DFT results

compound  symmetry  theory  result
hexagonal BHf6P2  P-62m  DFT (r2SCAN)  number of electrons in occupied 5d states per Hf atom 3.1; Hf 5d-band center vs. E_F (occupied states) -2.35 eV; number of electrons in occupied 2p states per B atom 2.6; B 2p-band center vs. E_F (occupied states) -2.84 eV; number of electrons in occupied 3p states per P atom 3.7; P 3p-band center vs. E_F (occupied states) -4.47 eV
YbMn2O5  Pbam  r²SCAN+U  number of electrons in occupied 2p states per O atom 5.0; O 2p-band center vs. E_F (occupied states) -3.52 eV
alpha-Gd2Mo3O12  -  DFT (r2SCAN)  number of electrons in occupied 2p states per O atom 4.7; DOS-weighted average of E − E_VBM over occupied O 2p states -2.02 eV
orthorhombic AgIn3La2Pd2Y  Amm2  DFT (r2SCAN)  number of electrons in occupied 5p states per In atom 2.2; In 5p-band center vs. E_F (occupied states) -2.10 eV
Sc3RuPt2  P4/mmm  DFT (r2SCAN)  number of electrons in occupied 3d states per Sc atom 1.8; Sc 3d-band center vs. E_F (occupied states) -2.76 eV; number of electrons in occupied 4d states per Ru atom 7.5; Ru 4d-band center vs. E_F (occupied states) -2.17 eV; number of electrons in occupied 5d states per Pt atom 9.0; Pt 5d-band center vs. E_F (occupied states) -3.95 eV
MgIn2SnBr6  R3  r²SCAN+rVV10  number of electrons in occupied 4p states per Br atom 5.5; DOS-weighted average of E − E_VBM over occupied Br 4p states -2.24 eV
orthorhombic PS3Sc4  Cmmm  DFT (r2SCAN)  number of electrons in occupied 3d states per Sc atom 1.9; Sc 3d-band center vs. E_F (occupied states) -3.61 eV; number of electrons in occupied 3p states per P atom 4.1; P 3p-band center vs. E_F (occupied states) -3.78 eV; number of electrons in occupied 3p states per S atom 4.8; S 3p-band center vs. E_F (occupied states) -5.46 eV
BaV2TeO8  P21/c  DFT (r2SCAN)  number of electrons in occupied 5p states per Te atom 1.7; DOS-weighted average of E − E_VBM over occupied Te 5p states -4.73 eV; number of electrons in occupied 2p states per O atom 4.9; DOS-weighted average of E − E_VBM over occupied O 2p states -2.68 eV
YMg3Au2  Pmc21  DFT (r2SCAN)  number of electrons in occupied 4d states per Y atom 2.4; Y 4d-band center vs. E_F (occupied states) -2.29 eV; number of electrons in occupied 5d states per Au atom 9.7; Au 5d-band center vs. E_F (occupied states) -5.23 eV
ilmenite-type CuO3V  R-3  DFT (r2SCAN)  number of electrons in occupied 3d states per Cu atom 9.5; DOS-weighted average of E − E_VBM over occupied Cu 3d states -1.17 eV; number of electrons in occupied 3d states per V atom 3.0; DOS-weighted average of E − E_VBM over occupied V 3d states -4.58 eV; number of electrons in occupied 2p states per O atom 4.9; DOS-weighted average of E − E_VBM over occupied O 2p states -4.92 eV
Ca4CrN4  P-1  DFT (r2SCAN)  number of electrons in occupied 3d states per Cr atom 4.3; DOS-weighted average of E − E_VBM over occupied Cr 3d states -3.33 eV; number of electrons in occupied 2p states per N atom 4.6; DOS-weighted average of E − E_VBM over occupied N 2p states -3.24 eV
monoclinic Ge2STe3Y6  C2/m  r²SCAN+rVV10  number of electrons in occupied 4d states per Y atom 2.0; Y 4d-band center vs. E_F (occupied states) -3.16 eV; number of electrons in occupied 4s states per Ge atom 1.3; Ge 4s-band center vs. E_F (occupied states) -8.42 eV; number of electrons in occupied 4p states per Ge atom 3.3; Ge 4p-band center vs. E_F (occupied states) -1.96 eV
hexagonal Al3Be2Hf3Ni  P-62m  DFT (r2SCAN)  number of electrons in occupied 5d states per Hf atom 3.0; Hf 5d-band center vs. E_F (occupied states) -2.39 eV; number of electrons in occupied 3d states per Ni atom 8.8; Ni 3d-band center vs. E_F (occupied states) -2.80 eV; number of electrons in occupied 3p states per Al atom 2.3; Al 3p-band center vs. E_F (occupied states) -3.52 eV
orthorhombic GaMgSn2  Cmmm  DFT (r2SCAN)  number of electrons in occupied 4s states per Ga atom 1.5; Ga 4s-band center vs. E_F (occupied states) -5.07 eV; number of electrons in occupied 4p states per Ga atom 1.9; Ga 4p-band center vs. E_F (occupied states) -4.20 eV; number of electrons in occupied 5s states per Sn atom 1.6; Sn 5s-band center vs. E_F (occupied states) -6.83 eV
V4AuZnC2  P-6m2  DFT (r2SCAN)  number of electrons in occupied 3d states per V atom 3.9; V 3d-band center vs. E_F (occupied states) -2.49 eV; number of electrons in occupied 5d states per Au atom 9.6; Au 5d-band center vs. E_F (occupied states) -5.09 eV; number of electrons in occupied 3d states per Zn atom 9.9; Zn 3d-band center vs. E_F (occupied states) -6.97 eV
hexagonal AlHf4InN2  P-6m2  DFT (r2SCAN)  number of electrons in occupied 3p states per Al atom 2.2; Al 3p-band center vs. E_F (occupied states) -2.84 eV; number of electrons in occupied 2p states per N atom 4.0; N 2p-band center vs. E_F (occupied states) -5.90 eV
Ti3C2Sb  P63/mmc  DFT (r2SCAN)  number of electrons in occupied 5p states per Sb atom 3.5
tetragonal Lu2O6Sr3  I4/mmm  DFT (r2SCAN)  number of electrons in occupied 5d states per Lu atom 1.4; DOS-weighted average of E − E_VBM over occupied Lu 5d states -2.39 eV; number of electrons in occupied 4f states per Lu atom 14; DOS-weighted average of E − E_VBM over occupied Lu 4f states -1.46 eV; number of electrons in occupied 2p states per O atom 5.1; DOS-weighted average of E − E_VBM over occupied O 2p states -1.85 eV
eta-CNi2W4  -  DFT (r2SCAN)  number of electrons in occupied 5d states per W atom 4.9; W 5d-band center vs. E_F (occupied states) -3.45 eV; number of electrons in occupied 3d states per Ni atom 8.7; Ni 3d-band center vs. E_F (occupied states) -2.66 eV; number of electrons in occupied 2p states per C atom 3.3; C 2p-band center vs. E_F (occupied states) -5.81 eV
C15H9NO4S  P-1  r²SCAN+rVV10  number of electrons in occupied 2p states per N atom 3.7; DOS-weighted average of E − E_VBM over occupied N 2p states -6.44 eV; number of electrons in occupied 3p states per S atom 3.9; DOS-weighted average of E − E_VBM over occupied S 3p states -3.31 eV
rhombohedral Ga2LaMgPd4  R-3m  DFT (r2SCAN)  number of electrons in occupied 5d states per La atom 2.0; La 5d-band center vs. E_F (occupied states) -2.17 eV; number of electrons in occupied 4f states per La atom 0.2; La 4f-band center vs. E_F (occupied states) -1.99 eV; number of electrons in occupied 4d states per Pd atom 9.4; Pd 4d-band center vs. E_F (occupied states) -3.45 eV
cementite-type CCo3  -  DFT (r2SCAN)  number of electrons in occupied 3d states per Co atom 7.7; Co 3d-band center vs. E_F (occupied states) -2.76 eV; number of electrons in occupied 2p states per C atom 3.5; C 2p-band center vs. E_F (occupied states) -6.16 eV
monoclinic GdI6Rb3  C2  r²SCAN+rVV10  number of electrons in occupied 4p states per Rb atom 6.0; DOS-weighted average of E − E_VBM over occupied Rb 4p states -9.60 eV; number of electrons in occupied 5d states per Gd atom 1.8; number of electrons in occupied 4f states per Gd atom 7.1; DOS-weighted average of E − E_VBM over occupied Gd 4f states -4.29 eV; number of electrons in occupied 5p states per I atom 5.5
orthorhombic Cl12Cu3PuRb4  Fmmm  r²SCAN+U+rVV10  number of electrons in occupied 4p states per Rb atom 6.0; Rb 4p-band center vs. E_F (occupied states) -10.26 eV; number of electrons in occupied 3d states per Cu atom 9.6; Cu 3d-band center vs. E_F (occupied states) -2.54 eV; number of electrons in occupied 6d states per Pu atom 2.3; number of electrons in occupied 5f states per Pu atom 5.1
orthorhombic Nd2NiO4  Cmce  r²SCAN+U  number of electrons in occupied 5d states per Nd atom 1.3; DOS-weighted average of E − E_VBM over occupied Nd 5d states -3.64 eV; number of electrons in occupied 3d states per Ni atom 8.2; DOS-weighted average of E − E_VBM over occupied Ni 3d states -2.95 eV; number of electrons in occupied 2p states per O atom 5.0; DOS-weighted average of E − E_VBM over occupied O 2p states -3.14 eV
rhombohedral C2K2O6Rb  R-3m  DFT (r2SCAN)  number of electrons in occupied 2p states per O atom 4.8; O 2p-band center vs. E_F (occupied states) -3.16 eV
SnIrO4  Cmmm  DFT (r2SCAN)  number of electrons in occupied 5s states per Sn atom 0.6; Sn 5s-band center vs. E_F (occupied states) -8.33 eV; number of electrons in occupied 5p states per Sn atom 0.8; Sn 5p-band center vs. E_F (occupied states) -5.94 eV; number of electrons in occupied 5d states per Ir atom 6.7; Ir 5d-band center vs. E_F (occupied states) -3.37 eV
TiNi15Sb4  P4/mmm  DFT (r2SCAN)  number of electrons in occupied 5p states per Sb atom 3.6; Sb 5p-band center vs. E_F (occupied states) -5.51 eV
LiBaYCl6  P-31c  r²SCAN+rVV10  number of electrons in occupied 5p states per Ba atom 6.0; DOS-weighted average of E − E_VBM over occupied Ba 5p states -10.30 eV; number of electrons in occupied 4d states per Y atom 1.6; number of electrons in occupied 3p states per Cl atom 5.6; DOS-weighted average of E − E_VBM over occupied Cl 3p states -0.96 eV
L21 Co2FeSn  -  DFT (r2SCAN)  number of electrons in occupied 3d states per Co atom 7.9; Co 3d-band center vs. E_F (occupied states) -2.53 eV; number of electrons in occupied 3d states per Fe atom 6.6; Fe 3d-band center vs. E_F (occupied states) -3.76 eV; number of electrons in occupied 5s states per Sn atom 1.4; Sn 5s-band center vs. E_F (occupied states) -9.14 eV
K2NiBr2Cl4  I4/mmm  r²SCAN+U+rVV10  number of electrons in occupied 3p states per Cl atom 5.5; DOS-weighted average of E − E_VBM over occupied Cl 3p states -2.18 eV
orthorhombic Sc4Si4Y  P212121  DFT (r2SCAN)  number of electrons in occupied 4d states per Y atom 2.2; Y 4d-band center vs. E_F (occupied states) -2.39 eV; number of electrons in occupied 3d states per Sc atom 1.9; Sc 3d-band center vs. E_F (occupied states) -1.83 eV; number of electrons in occupied 3p states per Si atom 3.2; Si 3p-band center vs. E_F (occupied states) -2.69 eV